DFT results

Calculations on one Sr atom on suspended single-layer 1H-TaS2 with one O substituting for S on the upper side (where the adatom comes to rest after approaching the upper face) with rev-vdW-DF2 yield a Bader charge of Sr of 1.57 e, a Hirshfeld moment of Sr of 0.00 μB, a net spin moment of 0.0 μB, a shortest Sr-O distance of 2.26 Å, a shortest Sr-S distance of 2.85 Å and a shortest Sr-Ta distance of 3.52 Å.
Calculations on one strontium atom on an unsupported 1T-ZrS2 monolayer with two sulfur vacancies, one on each side, at the closest possible distance (in its adsorbed configuration) with r2SCAN+rVV10 yield a Bader charge of Sr of 1.55 e, a shortest Sr-S distance of 2.83 Å and a shortest Sr-Zr distance of 3.53 Å.